Calculated properties

N on O's site with added F near the interface of amorphous SiO2 on amorphous InGaZnO4 (model 2), 1.5 Å into the amorphous InGaZnO4 from interface 1 by TASK (remark: one site in one model; includes a wider rearrangement of the stack; the same calculation in HSE06 missed its lab check) => transition level above valence band of amorphous InGaZnO4 (+2/0) 1.03 eV
oxygen-vacancy–sulfur complex near the interface of an amorphous Al2O3 film on amorphous InGaZnO4, within non-crystalline InGaZnO4, 0.2 Å from interface no. 1 by HSE (remark: one site in one model; the glass itself may hold the carrier; this method missed its lab check) => transition level above valence band of amorphous InGaZnO4 (+2/0) 2.18 eV